Calculated properties

amorphous 2:3:1 indium-gallium-zinc oxide, O atom (bonded to 1 In and 2 Ga at 1.82 to 2.27 Å), defect-free quenched configuration #6 by LAK on r2SCAN geometries (remark: such values missed their lab check; a learned potential made the glass) -> ¹⁷O quadrupolar coupling constant C_Q -4.05 MHz
ordered Hf0.5Zr0.5O2 in Cmmm, potassium substitutional on zirconium by r2SCAN meta-GGA -> unpaired-spin count for q = -2 1, unpaired-spin count for q = -3 0.0
cubic indium(III) phosphide in F-43m, pair made of a vacant phosphorus site and a tin substitutional on indium, q = +1, S = 1/2, approximate Cs symmetry by HSE06 hybrid DFT (remark: this charge is never the stable one) -> spin population summed over all In atoms 0.51 electrons, spin population summed over all P atoms 0.38 electrons, spin population summed over all Sn atoms 0.11 electrons
bare NiAl(110), ordered monolayer of the thiol C8H18S (R-SH → RS* + ½ H2, R = octyl), 4.33 molecules per nm², 1 per cell by BEEF-vdW on rev-vdW-DF2 geometries (remark: this kind of calculation missed its lab check; such changes were mostly too negative) -> work function difference (coated minus uncoated) -1.21 eV
rhodium aluminide in Pm-3m, Ni_Al at the (110) APB, R = 1/2[1-11], after in-plane sliding away from the ideal structure by PBEsol on r2SCAN geometries (remark: not checked against measurements; this method finds another magnetic state) -> segregation energy at the site closest to the fault plane (negative = bound) 0.454 eV, segregation energy at the lowest-energy site near the fault (negative = bound) 0.287 eV
clean (10-10)-oriented GaN surface, reaction PH3(g) → PH2* + H* (dissociative adsorption; PH2 goes to the Ga atom and H to the N atom) at two bonded surface atoms (bare Ga and bare N), 1.32 nm² surface cell by r2SCAN+rVV10 -> change in activation energy on including ZPE, with the adsorbed state as the initial state -0.10 eV, ZPE contribution to the saddle-point energy relative to the separated reactants -0.01 eV, ZPE correction to the adsorption energy of the unreacted adsorbed state 0.09 eV, ZPE contribution to the overall reaction energy, from the separated reactants to the product 0.15 eV
(0001)-oriented wurtzite Al0.67Sc0.33N between short-circuited titanium-terminated TiN(111) electrodes, 8 cation planes thick, ordered alloy with zigzag chains of the rarer cation, rock-salt TiN strained to fit the film, abrupt single-domain model, with Al in place of all the outermost cations at its top interface, polarized toward the top interface, at the interface that the polarization points away from by r2SCAN+rVV10 (remark: not checked against measurements; the electrode is strained by up to 5.6%) -> 2D density of Sc(film)···Ti(electrode) close contacts 14.5 per nm², minimum Sc(film)–Ti(electrode) interatomic distance d_min 2.69 Å, avg. contact length, film Sc to electrode Ti 3.18 Å
amorphous In2O3 capped with amorphous HfO2, In atom (bonded to 5 O at 2.13 to 2.23 Å; 4.7 Å from the defect's centre; 6.1 Å into the amorphous In2O3 from the other interface) at N on O's site with added H (charge +6; 4.6 Å into the amorphous In2O3 from the interface) in a stack by r2SCAN ΔSCF on HSE06 geometries (remark: atoms' shifts narrowly missed their lab check; one small model of the interface; includes a wider rearrangement of the stack; an unsure alignment; atoms move off their sites) -> indium 3d binding energy minus its average over the interior of the amorphous In2O3 lacking the defect 0.82 eV
GaAl3P4 in P-43m, Ag on Al's site, an ordered alloy, with the pure elements as reservoirs by HSE06 hybrid DFT (remark: not checked against measurements) -> formation energy with the Fermi level at midgap 3.47 eV, defect charge state q (E_F at midgap) -1 e, energy of formation for net charge +1 with the electron chemical potential at the VBM 3.63 eV, energy of formation for net charge 0 with the electron chemical potential at the VBM 3.83 eV, energy of formation for net charge -1 with the electron chemical potential at the VBM 4.62 eV, energy of formation for net charge -2 with the electron chemical potential at the VBM 5.82 eV
orthorhombic lead zirconium oxide, silicon substitutional on lead, 4g Wyckoff position, first coordination shell of 4 oxygen atoms at an average distance of 2.50 Å by r2SCAN meta-GGA -> Bader charge of the Si atom in charge state +2 3.28 e, Bader charge of the Si atom in charge state 0 1.78 e, Bader charge of the Si atom in charge state -2 1.76 e
monoclinic zirconium oxide in P21/c, pair made of a germanium substitutional on zirconium and a germanium substitutional on zirconium, charge +1, spin 1/2, about Ci symmetry, nucleus: Ge with 5 O at 1.82 to 1.96 Å, part of the defect, 1.85 Å from the atom with the most spin, mean of 2 alike by r2SCAN on HSE06 geometries (remark: the isotropic part lacks core polarization) -> isotropic ⁷³Ge hyperfine constant 12.2 MHz, ⁷³Ge dipolar hyperfine constant T (A∥ = a_iso + 2T) 0.27 MHz
A-lanthanum(III) oxide, titanium substitutional on lanthanum, charge 0, spin 1/2, about Cs symmetry, nucleus: O with 1 Ti at 1.91 Å and 3 La at 2.50 to 2.58 Å, 1.91 Å from the atom with the most spin, mean of 2 alike by r2SCAN on HSE06 geometries -> ¹⁷O quadrupole coupling constant -0.17 MHz, N↑ − N↓ in the atom's Voronoi cell -0.005 electrons